Computed values

tetragonal P4mm PbTiO3(001) ferroelectric capacitor with Pd(001) electrodes under short-circuit boundary conditions, 17 cation planes thick, ending in TiO2, fcc Pd strained to fit the film, abrupt single-domain model, at the interface that the polarization points away from by r²SCAN+rVV10 (remark: not checked against measurements) → interfacial O–Pd contact density (O in the film, Pd in the electrode) 13.3 per nm², closest O(film)···Pd(electrode) contact 2.08 angstrom, average O–Pd contact length (O in the film, Pd in the electrode) 2.08 angstrom, interfacial Ti–Pd contact density (Ti in the film, Pd in the electrode) 26.6 per nm², closest Ti(film)···Pd(electrode) contact 3.04 angstrom, average Ti–Pd contact length (Ti in the film, Pd in the electrode) 3.04 angstrom